[DFT (r2SCAN)] SrPd4Te2 in P42/mnm: Vzz(Sr) = 3.16 ×10²¹ V/m², asymmetry parameter of the electric field gradient at Sr = 0.64, Sr quadrupolar coupling constant CQ (absolute value) = 23.3 MHz, highest Sr NQR frequency = 3.75 MHz, Vzz(Pd) = -1.73 ×10²¹ V/m², asymmetry parameter of the electric field gradient at Pd = 0.05
[DFT (r2SCAN)] La2InSn2 in P4/mbm: Vzz(La) = 8.17 ×10²¹ V/m², asymmetry parameter of the electric field gradient at La = 0.55, La quadrupolar coupling constant CQ (absolute value) = 40.7 MHz, highest La NQR frequency = 8.44 MHz, Vzz(In) = -7.08 ×10²¹ V/m², asymmetry parameter of the electric field gradient at In = 0.00
[r2SCAN+U+rVV10] CoC4O4·6H2O in P2_1/c, no. 14: Vzz(Co) = 10.4 ×10²¹ V/m², asymmetry parameter of the electric field gradient at Co = 0.33, Co quadrupolar coupling constant CQ (absolute value) = 106 MHz, highest Co NQR frequency = 22.4 MHz
[r2SCAN+rVV10] CsPbTmBr6 in P312, no. 149: Vzz(Br) = -9.89 ×10²¹ V/m², asymmetry parameter of the electric field gradient at Br = 0.50, Br quadrupolar coupling constant CQ (absolute value) = 73.8 MHz, highest Br NQR frequency = 38.4 MHz
[DFT (r2SCAN)] Ba2Pd4ZnGe3 in P-4m2, no. 115: Vzz(Ba) = 3.36 ×10²¹ V/m², asymmetry parameter of the electric field gradient at Ba = 0.51, Ba quadrupolar coupling constant CQ (absolute value) = 19.2 MHz, highest Ba NQR frequency = 9.98 MHz, Vzz(Zn) = 4.00 ×10²¹ V/m², asymmetry parameter of the electric field gradient at Zn = 0.00
[DFT (r2SCAN)] YCu2AgP2 in P-3m1: Vzz(Ag) = -1.00 ×10²¹ V/m², asymmetry parameter of the electric field gradient at Ag = 0.00, Vzz(P) = 0.83 ×10²¹ V/m², asymmetry parameter of the electric field gradient at P = 0.00
[DFT (r2SCAN)] MnNi15Ge4 in P4/mmm, no. 123: Vzz(Mn) = 0.41 ×10²¹ V/m², asymmetry parameter of the electric field gradient at Mn = 0.00, Mn quadrupolar coupling constant CQ (absolute value) = 3.26 MHz, highest Mn NQR frequency = 0.979 MHz
[r2SCAN+rVV10] Eu3Al2As4 in C2/c, no. 15: Vzz(Al) = 0.39 ×10²¹ V/m², asymmetry parameter of the electric field gradient at Al = 0.52, Al quadrupolar coupling constant CQ (absolute value) = 1.39 MHz, highest Al NQR frequency = 0.397 MHz